We ran r2SCAN+rVV10 on 4-atom Nb nucleus on a Cu(100) substrate (most favorable stacked or standing-up configuration) and found that its smallest Nb-Nb separation within the cluster is 2.43 Å, its shortest interatomic distance to Cu in the surface is 2.56 Å, its sum of the Bader charges of the cluster atoms is 1.39 e, its total Hirshfeld spin moment of the cluster is 0.0 Bohr magnetons and its E_adh (vs. isolated cluster at its as-adsorbed geometry, positive if bound) is 8.73 eV.

When the Nb_4 cluster on α-Al2O3(0001) hydroxylated with 15.3 bridging OH per nm² (most favorable stacked or standing-up configuration) is calculated with r2SCAN+rVV10, the smallest Nb-Nb separation within the cluster is 2.26 Å, the shortest interatomic distance to O in the surface is 2.22 Å, the sum of the Bader charges of the cluster atoms is 0.27 e, the total Hirshfeld spin moment of the cluster is 0.1 Bohr magnetons and the E_adh (vs. isolated cluster at its as-adsorbed geometry, positive if bound) is 2.86 eV.